Computed values

r2SCAN run on Sc2PtB3C3Bi (space group R3) finished: D_calc = 6.61 g/cm3, atomisation energy per atom = 6.19 eV atom⁻¹, total DOS at the Fermi energy = 0.066 per eV per atom
r2SCAN run on Ac2Ge2O7 (space group P21/c) finished: D_calc = 7.25 g/cm3, energy relative to competing phases = -28 meV per atom, atomisation energy per atom = 5.98 eV atom⁻¹
r2SCAN run on Si2Te3(110) surface (space group C2/c) finished: γ_surf = 0.04 J/m^2
r2SCAN run on Si3H4 (space group P21/m) finished: E_form = 0.03 eV atom⁻¹
r2SCAN run on In2Te3Se2 (space group Cc) finished: mean atomic volume = 34.4 A^3/atom
r2SCAN run on YBi3Ge3Se9S3 (space group R3c) finished: shear modulus G = 20 GPa, elastic modulus (E) = 51 GPa
r²SCAN+U, with HSE06's ε∞ run on monoclinic wolframite-type CuWO4 finished: highest phonon frequency at Γ with the non-analytical term correction = 952 cm^-1, maximum refractive index n over all polarization directions = 2.27
r2SCAN run on Hf4C3 (space group Cmmm) finished: net magnetic moment μ = 0.00 μB/atom
r2SCAN run on HfTe2O6 (space group C2/m), (10-1) surface finished: γ_surf = 0.04 J/m^2
HSEsol, of the electrons alone, at long wavelengths run on trirutile Ta2VO6 finished: real part of the refractive index = 2.414, birefringence Δn = 0.250
r²SCAN+D4 run on BiScAlTe3 (space group R-3m) finished: shear modulus G = 13 GPa, elastic modulus (E) = 33 GPa
HSE06 run on CsLiWO4 (space group I-4) finished: E_form = -2.28 eV atom⁻¹
r2SCAN run on HgAsP (space group P41212), (103) surface (remark: perhaps lowered by a distortion) finished: γ_surf = 0.42 J/m^2
the Bethe-Salpeter equation (on r²SCAN's bands) run on Y8CoAl7W8O48 (space group P1) finished: S1 exciton binding energy (BSE) = 1.908 eV, singlet–triplet energy gap ΔEST = 611.2 meV
r2SCAN run on SrNiCuP2(112) surface (space group I-4m2), spin polarization neglected finished: γ_surf = 0.82 J/m^2
r²SCAN+rVV10 run on ordered Sn0.5Ge0.5Te (space group R3m) finished: a-axis lattice thermal conductivity at 300 K (r2SCAN, phonon BTE) = 4.52 W/m-K, κph(300 K) parallel to b from the Peierls–Boltzmann equation at the r²SCAN level = 4.52 W/m-K, c-axis κ_lat at 300 K from first-principles Boltzmann transport (r²SCAN) = 0.62 W/m-K, κ-weighted median phonon MFP (r2SCAN, BTE, 300 K) = 34.1 nm, isotopically pure average lattice thermal conductivity at 300 K (r2SCAN, BTE) = 3.27 W/m-K, four-phonon scattering fraction for heat-carrying modes at 300 K from the Boltzmann transport equation with r2SCAN = 8.8 %
r2SCAN run on Rb7Hf2Re3O12(BO3)4 (space group P3) finished: net magnetic moment μ = 0.00 μB/atom
r2SCAN run on Ag2CdGeO4 (space group Pmn21) finished: mean atomic volume = 14.9 A^3/atom
PBEsol run on Sc3HfN4 (space group Cmmm) finished: mean atomic volume = 11.2 A^3/atom
r²SCAN with independent particles and HSE06's gap, where absorption reaches 1 per μm run on Cu4Ge2HI4Br (space group P3m1) (remark: 0.70 eV above the gap) finished: threshold energy hν for an absorption coefficient of 1 per micron = 1.71 eV
r²SCAN+rVV10 run on Ba11InSb2As7 (space group Iba2) finished: shear modulus G = 21 GPa, elastic modulus (E) = 51 GPa
r²SCAN+U run on Ni2GeO4 (space group Pnma) finished: mean atomic volume = 10.7 A^3/atom
r²SCAN+rVV10 run on Na2CdSnS4 (space group Pmn21) finished: E_form = -0.93 eV atom⁻¹
r²SCAN+rVV10 run on HfPtSb (space group F-43m) finished: shear modulus G = 6 GPa, elastic modulus (E) = 18 GPa